DFT results

PBEsol on HSE06 geometries run on monoclinic HfO2 [P21/c], F on O's site next to S on O's site, charge 0, spin 1/2, on the O site with 3 Hf at a mean 2.08 Å and the O site with 3 Hf at a mean 2.08 Å, about C1 symmetry, nucleus: S with 4 Hf at 2.40 to 3.03 Å, 1 F at 2.63 Å and 2 O at 2.73 to 2.75 Å, part of the defect, 2.4 Å from the atom with the most spin (remark: this charge is never the stable one) finished: ³³S nuclear quadrupole coupling constant = -7.28 MHz, integrated spin magnetization in the atom's Voronoi volume = 0.018 electrons
ωB97X-D3(BJ) run on the reactant complex of the gas-phase abstraction MoHCp(CO)3 + CH3 → MoCp(CO)3 + CH4, doublet finished: S − ΣS(free reactants) at 298 K, 1 bar = -92.5 J/(mol K), Hirshfeld partial charge summed over the first reactant's atoms = -0.01 e, net spin population on the first reactant fragment = 0.03
RPBE run on single Pb atom adsorbed on Cu(100) (remark: the same calculation in r2SCAN+rVV10 missed its lab check on barriers) finished: Ed (hopping, easiest direction) = 0.309 eV
rev-vdW-DF2//r2SCAN+rVV10 run on MgO(111) pre-hydroxylated to 13.1 bridging OH/nm², with 6.6 OH/nm² subsequently displaced by F, 0.92 nm² surface cell finished: ΔE_vac vs. the unmodified surface (referenced to the potential deep in the slab) = 1.77 eV
rev-vdW-DF2 run on surface reaction CH3CH(CH3)OH_ads → CH3CH(CH3)O_ads + H_ads on Ti5Si3(0001), Si/Ti termination (remark: not checked against measurements; the program warned about an electronic state) finished: reaction energy with each species adsorbed separately = -2.98 eV
RPBE//r2SCAN+rVV10 run on hydroxylated α-Al2O3 substrate, (0001) face, bridging OH site density 15.3 nm⁻², reaction (O)2Al(OiPr)* + H2O → (O)2Al(OH)* + iPrOH (co-reactant's ligand exchange; following O-H* + AlMe2(OiPr) → O-AlMe(OiPr)* + CH4 and then O-H* + O-AlMe(OiPr)* → (O)2Al(OiPr)* + CH4; the grafted Al is bonded to two O and one OH of the surface), 1.37 nm² surface cell (remark: r2SCAN+rVV10 missed its lab check on barriers) finished: activation barrier relative to the adsorbed state = 0.82 eV, apparent barrier referenced to separated reactants = 0.55 eV, barrier for the back reaction of the adsorbed products = 0.04 eV, overall energy barrier including desorption (largest rise from any state to a later one) = 0.82 eV
r2SCAN+rVV10//rev-vdW-DF2 run on Ni(CH3CH(CH3)NCHCHNC(CH3)CH3)(iPr-dad) adsorbed on Ni/Si-terminated NiSi(111) precovered with 13.0 Si per nm², 1.54 nm² cell, iPr-dad: 1,4-diisopropyl-1,4-diazabutadiene (remark: the same calculation in rev-vdW-DF2 missed its lab check on clean surfaces; the surface itself rearranges; the search may have missed a lower arrangement of the layer; the clean surface was searched harder than the layer) finished: shift in adsorption energy vs. the clean surface (positive if weaker) = 1.67 eV
DD-RSH-CAM run on Al4Sb3As [P-43m], Zn on Al's site, an ordered alloy (remark: spin-orbit coupling matters here, and is left out; may be too deep; this method missed its lab check) finished: acceptor level (0/-1) above Ev = 0.31 eV, acceptor level (0/-1) below Ec = 1.16 eV